- bare TiN(100) vs. amorphous SiO₂ (4.1 OH nm⁻²), initial uptake of (benzene)(1,3-cyclohexadiene)ruthenium after the inhibitor bis(dimethylamino)dimethylsilane (100 Pa; a layer with a one-molecule gap in each cell wherever it stays), precursor pressure of 10 Pa: transition-state theory on rev-vdW-DF2//r²SCAN+rVV10 (no better than guessing on published processes) (remark: this method missed its lab check on sticking probabilities; first steps on ideal surfaces, not a film's selectivity; one patch of a glass that a learned potential made; the slab has a lower form; this approach missed its lab check on selectivity; uptake on SiO2 is rough; uptake on TiN(100) is rough) log10 of the uptake rate on TiN(100) over that on SiO₂ at 150 °C 20.6